Calculated properties

With r²SCAN on r²SCAN+rVV10 geometries, we obtain for a surface Rh atom (bonded to 9 Rh, and to C and Al of the adsorbate; 0.2 Å above the adsorbate-free surface's top heavy atom) beside intact adsorbed AlMeCl2 on clean (111) surface of rhodium (surface coverage 1.01 nm⁻²) a ground-state q_Bader(Rh) of -0.21 e and a Bader charge on Rh in the core-hole state, including the charge of the hole of -0.28 e.